DFT results

Q: What does DFT-HSE06 give for Rb2YBiS4 (P2/m) (at 4 GPa)?
A: The calculated band gap is 2.79 eV.

Task: estimate the r2SCAN+D3(BJ) result for CuC2P3 (Cmcm).
Answer: lowest optical phonon at the zone centre (negative if imaginary) -27.37 cm⁻¹

Task: estimate the DFT-PBEsol result for hexagonal La2PtPdP2 (P-6m2) (+2% (0001) biaxial strain, out-of-plane dimension fixed) (remark: without LO-TO splitting).
Answer: highest zone-center phonon 253 cm⁻¹

Task: estimate the DFT-r2SCAN result for ScZrRuFe (F-43m).
Answer: lowest optical phonon at the zone centre (negative if imaginary) 188.8 cm⁻¹

Task: estimate the SCAN result for LiNbO3-type MgSnO3 (remark: doubtful: it includes the strain energy of another functional's geometry).
Answer: formation energy -2.40 eV per atom

Task: estimate the HLE17 result for tetragonal Co2HfSi2 (I4/mmm) (ε_biax = +2% in the (110) plane).
Answer: density of states within about 0.2 eV of the Fermi level 0.563 states/eV per atom

Q: What does DFT-PBEsol give for rhombohedral TaTi5C3 (R3)?
A: The volume is 13.0 Å³ per atom.

Task: estimate the DFT-r2SCAN result for α-B (R-3m) (under 7.5 GPa).
Answer: lattice constant a 4.844 Å, lattice constant c 12.39 Å, density 2.566 g/cm³, mean distance to the nearest neighbour 1.706 Å, shortest distance from B to its first shell of neighbours 1.649 Å and longest distance from B to its first shell of neighbours 1.977 Å
When B (phase not stated) at ambient pressure is measured, the density is 2.3 g/cm³ (293 K). When B (α-rhombohedral, R-3m) at ambient pressure is measured, a = 4.908, c = 12.567 Å (hexagonal cell).